solid Zn(C7H9N)2(C5H9OS)2 (C7H9N has SMILES Cc1cncc(C)c1, C5H9OS has SMILES CC(C)(C)C(=O)[S-]), crystalline molecular solid, P-1, 2 formula units per primitive unit cell, crystallographic disorder removed in the model
functional: rev-vdW-DF2
mean bond length ⟨d(Zn–S)⟩: 2.305 Å
mean bond length ⟨d(Zn–N)⟩: 2.073 Å
closest approach of oxygen and hydrogen atoms in different molecules: 2.28 Å
closest approach of carbon and hydrogen atoms in different molecules: 2.65 Å
closest approach of sulfur and hydrogen atoms in different molecules: 2.80 Å

solid Zn2(S2CNEt2)4, molecular solid, P21/c, 2 f.u. per primitive cell
functional: rev-vdW-DF2
mean bond length ⟨d(Zn–S)⟩: 2.380 Å
closest approach of carbon and hydrogen atoms in different molecules: 2.59 Å
closest approach of sulfur and hydrogen atoms in different molecules: 2.83 Å
intermolecular d$_{min}$(C···C): 3.41 Å
closest approach of zinc and carbon atoms in different molecules: 3.99 Å

solid Zn(C11H22N2PS2)2 (C11H22N2PS2 has SMILES CC(C)P([S-])(=NC(=S)N1CCCC1)C(C)C), molecular crystal, space group P21/c, 4 formula units per primitive cell, an ordered model of a disordered crystal
functional: rev-vdW-DF2
mean bond length ⟨d(Zn–S)⟩: 2.336 Å
closest approach of sulfur and hydrogen atoms in different molecules: 2.65 Å
intermolecular d$_{min}$(H···H): 2.10 Å
closest approach of carbon and hydrogen atoms in different molecules: 2.72 Å
closest approach of zinc and carbon atoms in different molecules: 4.18 Å

solid Zn2(C7H14NS2)4 (C7H14NS2 has SMILES CCCCCCNC(=S)[S-]), P-1 molecular crystal with 1 formula unit in the primitive unit cell
functional: rev-vdW-DF2
mean bond length ⟨d(Zn–S)⟩: 2.377 Å
closest approach of sulfur and hydrogen atoms in different molecules: 2.44 Å
intermolecular d$_{min}$(H···H): 2.17 Å
intermolecular d$_{min}$(S···S): 3.64 Å
closest approach of zinc and carbon atoms in different molecules: 4.10 Å

solid Zn(tmeda)(C3H9SSi)2 (C3H9SSi has SMILES C[Si](C)(C)[S-]), crystalline molecular solid, C2/c, 6 formula units per primitive unit cell, crystallographic disorder removed in the model
functional: rev-vdW-DF2
mean bond length ⟨d(Zn–S)⟩: 2.270 Å
mean bond length ⟨d(Zn–N)⟩: 2.183 Å
closest approach of sulfur and hydrogen atoms in different molecules: 2.84 Å
intermolecular d$_{min}$(H···H): 2.20 Å
closest approach of sulfur and carbon atoms in different molecules: 3.47 Å